DFT results

B8 aluminum phosphide(11-20), t_film = 7.2 Å
functional: DFT-r2SCAN
mean distance to the nearest neighbour: 2.445 Å
distance between the film's outermost nuclei: 7.557 Å
shortest distance between two atoms: 2.445 Å